At the r2SCAN+rVV10 level, defect chalcopyrite HgGa2Se4 (I-4) shows an average volume of mercury atoms by Bader partitioning of 25.8 Å³, an average volume of gallium atoms by Bader partitioning of 14.6 Å³ and an average volume of selenium atoms by Bader partitioning of 30.9 Å³.
According to r²SCAN, FeSn4 (#123) has an average volume of iron atoms by Bader partitioning of 14.3 Å³ and an average volume of tin atoms by Bader partitioning of 26.6 Å³.
At the r²SCAN level, La2PdSi3 (P6/mmm) shows an average volume of lanthanum atoms by Bader partitioning of 22.3 Å³, an average volume of palladium atoms by Bader partitioning of 23.6 Å³ and an average volume of silicon atoms by Bader partitioning of 21.3 Å³.
At the r²SCAN level, NbRuZr2 (#123) shows an average volume of zirconium atoms by Bader partitioning of 14.9 Å³, an average volume of niobium atoms by Bader partitioning of 23.0 Å³ and an average volume of ruthenium atoms by Bader partitioning of 22.5 Å³.
According to r²SCAN, Mg3Rh4Si (#139) has an average volume of magnesium atoms by Bader partitioning of 4.9 Å³, an average volume of rhodium atoms by Bader partitioning of 21.1 Å³ and an average volume of silicon atoms by Bader partitioning of 11.9 Å³.
At the r2SCAN+rVV10 level, Ba6HORb2Sb5 (#140) shows an average volume of rubidium atoms by Bader partitioning of 30.4 Å³, an average volume of barium atoms by Bader partitioning of 30.4 Å³, an average volume of antimony atoms by Bader partitioning of 53.1 Å³, an average volume of oxygen atoms by Bader partitioning of 18.9 Å³ and an average volume of hydrogen atoms by Bader partitioning of 18.4 Å³.
At the r2SCAN+rVV10 level, AcCe2Rb3Se6 (#12) shows an average volume of rubidium atoms by Bader partitioning of 29.2 Å³, an average volume of cerium atoms by Bader partitioning of 21.8 Å³, an average volume of actinium atoms by Bader partitioning of 26.0 Å³ and an average volume of selenium atoms by Bader partitioning of 41.6 Å³.
At the r²SCAN level, Al2BaSn2 (#129) shows an average volume of barium atoms by Bader partitioning of 28.4 Å³, an average volume of aluminum atoms by Bader partitioning of 18.1 Å³ and an average volume of tin atoms by Bader partitioning of 36.8 Å³.
According to r2SCAN+rVV10, Bi2Cd (#98) has an average volume of cadmium atoms by Bader partitioning of 26.9 Å³ and an average volume of bismuth atoms by Bader partitioning of 37.5 Å³.
At the r²SCAN level, B2Co5Mg2Ti (#127) shows an average volume of magnesium atoms by Bader partitioning of 5.0 Å³, an average volume of titanium atoms by Bader partitioning of 9.5 Å³, an average volume of cobalt atoms by Bader partitioning of 14.3 Å³ and an average volume of boron atoms by Bader partitioning of 8.4 Å³.
According to r2SCAN+rVV10, LaNa2PuSe4 (#10) has an average volume of sodium atoms by Bader partitioning of 9.8 Å³, an average volume of lanthanum atoms by Bader partitioning of 21.8 Å³, an average volume of plutonium atoms by Bader partitioning of 21.7 Å³ and an average volume of selenium atoms by Bader partitioning of 38.7 Å³.
At the r²SCAN level, CaCu5Ga2 (Immm) shows an average volume of calcium atoms by Bader partitioning of 13.6 Å³, an average volume of copper atoms by Bader partitioning of 15.1 Å³ and an average volume of gallium atoms by Bader partitioning of 16.9 Å³.
At the r²SCAN level, FeGe2HfZr (#12) shows an average volume of hafnium atoms by Bader partitioning of 14.7 Å³, an average volume of zirconium atoms by Bader partitioning of 16.1 Å³, an average volume of iron atoms by Bader partitioning of 13.7 Å³ and an average volume of germanium atoms by Bader partitioning of 20.2 Å³.
According to r2SCAN+U, ErCrO4 (I4122) has an average volume of erbium atoms by Bader partitioning of 12.1 Å³, an average volume of chromium atoms by Bader partitioning of 7.6 Å³ and an average volume of oxygen atoms by Bader partitioning of 14.3 Å³.
According to r2SCAN+rVV10, Na2SrTe4U (#119) has an average volume of sodium atoms by Bader partitioning of 10.3 Å³, an average volume of strontium atoms by Bader partitioning of 19.5 Å³, an average volume of uranium atoms by Bader partitioning of 23.7 Å³ and an average volume of tellurium atoms by Bader partitioning of 50.4 Å³.
According to r²SCAN, AgF5K4 (#87) has an average volume of potassium atoms by Bader partitioning of 18.9 Å³, an average volume of silver atoms by Bader partitioning of 21.2 Å³ and an average volume of fluorine atoms by Bader partitioning of 16.4 Å³.